DFT results

Crystal	Space group	Case	Theory	Electron work function [eV]
YbCoGe2	Cmcm	(110)-oriented surface, non-spin-polarized	r²SCAN	3.43
Mg2Pt4Si	P4/mmm	(001)-oriented surface	r²SCAN	5.19
NbMnCo2	P4/mmm	(103)-oriented surface	r²SCAN	4.13
TiNbN2	R-3m	(10-17)-oriented surface	PBEsol	2.82
NaCoGa6	P4/mmm	(001)-oriented surface, non-spin-polarized	r²SCAN	3.46
Nb4PS4	I4/mcm	(110) surface	r²SCAN	4.74
WIr	Pnma	(010)-oriented surface	r²SCAN	5.04
Mn3Ir	P63/mmc	(20-21)-oriented surface	r²SCAN	4.27
cubic Laves phase HfW2	-	(311)-oriented surface	r²SCAN	4.02
ScRu2Ga	Fm-3m	(331)-oriented surface	r²SCAN	3.92
SrCu2Si2	I4/mmm	(103)-oriented surface	PBEsol	3.59
MgCuGe	P4/nmm	(101)-oriented surface	r²SCAN	3.58
YHfAu5	P4/nmm	(110) surface	r²SCAN	4.18
LuNiSi2	Cmcm	(131)-oriented surface, non-spin-polarized	r²SCAN	4.20
CuInUS3	Cmcm	(010)-oriented surface	r2SCAN+rVV10	4.22
La2Pd3Hg5	Ibam	(011)-oriented surface	r²SCAN	3.59